DFT results

When orthorhombic TaAl3O7 (C2221) is calculated with DFT-PBEsol (remark: without LO-TO splitting), the highest phonon wavenumber at q = 0 (without LO–TO splitting) is 978 cm^-1.
When hexagonal SnWSe4 (P-6m2) is calculated with LAK (remark: doubtful: it includes the strain energy of another functional's geometry), the E_form is -0.13 eV per atom.
When a nanosheet of SnVSe4 is calculated with DFT-PBEsol, the mean density of states in a window of roughly ±0.2 eV centred on EF is 0.473 states/eV per atom.
When monoclinic Ge3HfO8 (P2/m) is calculated with GW (G₀W₀@PBE), the computed lowest direct bandgap is 3.386 eV.
We ran DFT-PBE on rhombohedral LaHgTe2 (R-3m) (on the lattice of KLaTe2) and found that its mean density of states in a window of roughly ±0.2 eV centred on EF is 0.647 states/eV per atom and its average Fermi velocity is 3.431 10⁵ m/s.
When HfSnO4 (P-4m2) is calculated with GW (G₀W₀@LDA), the computed lowest direct bandgap is 3.556 eV.
When orthorhombic Pb2SbNbO6 (Pmm2) is calculated with DFT-r2SCAN, the mean density of states in a window of roughly ±0.2 eV centred on EF is 0.214 states/eV per atom.
When trigonal Al2InSb3 (P3m1) is calculated with GW (G₀W₀@LDA), the computed energy gap is 0.79 eV.
We ran DFT-r2SCAN on tetragonal ZrSnSe4 (I-4) and found that its conduction-band effective mass is 0.65 m_e.
We ran DFT-PBEsol on monoclinic AlScYN3 (Cm) (remark: doubtful) and found that its conduction-band effective mass is 0.29 m_e.
When monoclinic GeCSe4 (C2/m) (at 3 GPa) is calculated with DFT-PBEsol, the cell volume per atom is 22.1 A^3/atom.
We ran DFT-PBE on trigonal Zn2SeTe (P3m1) (-3.6% uniaxial strain along [0001]) and found that its hole conductivity effective mass (directional harmonic mean) is 0.252 m_e, its energy relative to the unstrained structure is 9.660 meV/atom and its stress along the uniaxial loading direction (positive for tension) is -3.133 GPa.